{"compound": "substitutional nitrogen impurity (N_O) in an amorphous oxide of In and Ga in the atomic ratio 2:1", "system": "threefold O site in the pristine host, with Ga at 1.83 Å and In at 2.11 and 2.19 Å", "method": "HSE06", "remark": "a learned potential made the glass; not checked against measurements, and a related check on crystals missed; a single hole may be bound too weakly; one site in one model", "effective U parameter (correlation energy) [eV]": 0.56}
{"compound": "N on O's site in amorphous InGaZnO4 of low density (5.53 g/cm³)", "system": "at an O site originally bonded to Ga at 1.83 Å, Zn at 1.98 Å, In at 2.16 Å, Zn at 2.49 Å", "method": "DD-PBE0", "remark": "a learned potential made the glass; not checked against measurements, and a related check on crystals missed; a single hole may be bound too weakly; one site in one model", "effective U parameter (correlation energy) [eV]": 0.84}
{"compound": "substitutional nitrogen impurity (N_O) in an amorphous oxide of In and Zn in the atomic ratio 1:5", "system": "site: O, original coordination: 4 Zn (1.94, 1.96, 1.96, 2.03 Å)", "method": "HSE06", "remark": "a learned potential made the glass; not checked against measurements, and a related check on crystals missed; a single hole may be bound too weakly; one site in one model", "effective U parameter (correlation energy) [eV]": -0.04}
{"compound": "a Si dangling bond (backed by two Si and one O) near the interface of HfO2/nitrided SiO2 on Si(001)", "system": "0.4 Å into the Si from interface 4, the lower (001) face of Si against SiO2", "method": "TASK", "remark": "one site in one model; the same calculation in HSE06 failed its lab check", "Hubbard U of the defect level, U_eff, with q = 0 as the middle charge state [eV]": 0.99}
{"compound": "V_O near the SiO₂/Si₃N₄ interface", "system": "distance to interface 1 = 1.5 Å, in a-SiO₂, Si coordination number 2", "method": "TASK", "remark": "one site in one model; includes a wider rearrangement of the stack; the carrier is trapped on other atoms nearby; not converged with the cell's size; the same calculation in HSE06 missed its lab check", "Hubbard U of the defect level, U_eff, with q = +1 as the middle charge state [eV]": -2.05}
{"compound": "H_i close to the Si(001)–Si₄O₅N₂ boundary", "system": "0.9 Å on the Si side of interface 1, coordinated by 1 N at charge +1 and by 1 Si at charge -1", "method": "HISS", "remark": "one site in one model; a lower state of another sort isn't counted; its depth differs with its charge; the same calculation in HSE06 missed its lab check", "Hubbard U of the defect level, U_eff, with q = 0 as the middle charge state [eV]": -1.45}
{"compound": "hole-induced peroxide defect (self-trapped holes, net charge +2) in amorphous In-Ga-Zn oxide of atomic ratio In:Ga:Zn = 4:2:3", "system": "localized within a few Å of an O site at the valence band maximum, originally coordinated by one Zn (1.91 Å) and two In (2.11, 2.12 Å)", "method": "r²SCAN", "remark": "a learned potential made the glass; not checked against measurements, and a related check on crystals missed; a single hole may be bound too weakly; one site in one model; the holes would rather be in the valence band", "effective U parameter (correlation energy) [eV]": 0.16}
{"compound": "N_O defect in a-In-Ga-Zn-O with a cation ratio of In:Ga:Zn = 1:1:2", "system": "O site, first coordination shell in the undefected structure: 2 Ga (1.79, 1.85 Å) + 1 Zn (1.94 Å)", "method": "HSE06", "remark": "a learned potential made the glass; not checked against measurements, and a related check on crystals missed; a single hole may be bound too weakly; one site in one model", "effective U parameter (correlation energy) [eV]": -0.47}